formula & symmetry & case & theory & result \\
\hline
Ru5Si & No. 189 & compare: mixture & RPBE against the same mixture relaxed again & RPBE energy relative to the mixture of competing phases 176 meV per atom \\
Zr15WO9N16 & No. 146 & neutral N vacancy defect (v_N), under nitrogen-rich conditions & DFT-r2SCAN & energy of formation 1.14 eV \\
Rh5Bi8 & P-1 & (110) surface & DFT-r2SCAN & electron work function 4.10 eV \\
RbCuS4 & No. 15 & - & DFT-r2SCAN & net magnetization 0.00 μ_B/atom \\
Hf2WSi2 & No. 127 & - & DFT-r2SCAN & V/N 16.5 Å3/atom \\
CaMg2Te3 & No. 194 & - & HSE06 with spin-orbit coupling where it matters, averaged at 300 K, over all directions & ⟨m_h*⟩ (HSE06) 0.67 m_0 \\
CeSi2 (cerium disilicide) & No. 141 & - & DFT-r2SCAN & V/N 20.3 Å3/atom \\
GaAl3O6 & R3 & - & DFT-r2SCAN & ΔH_f -2.99 eV atom⁻¹ \\